We ran RPA@PBEsol on Ir2NiCo (P4/mmm) (remark: doubtful: it includes the strain energy of another functional's geometry) and found that its energy relative to the composition-weighted average of CoIr3 and CoNi3 in their Pm-3m forms is 43.51 meV/atom.